Computed values

* orthorhombic Rb₂CdGe in Cmcm, (100) face: DFT-r2SCAN ionization energy 1.68 eV
* monoclinic LaSiAs₂P in P2₁, (101) face: DFT-r2SCAN ionization energy 4.53 eV